Simulation summary

Task: estimate the B3LYP-D4/C-PCM with no outer waters result for the water-solvated [OsO₄] complex (singlet tetrahedral complex).
Answer: vibrational zero-point energy 33.2 kJ/mol, harmonic vibrational wavenumber of the in-phase Os–ligand stretch 1018 cm-1 and number of atoms coordinated to Os 4